Calculated properties

DFT-HSE06 gives half-Heusler LiZnP a calculated VBM–CBM gap of 1.9 eV. Experiment gives it a band gap of 2.04 eV (direct).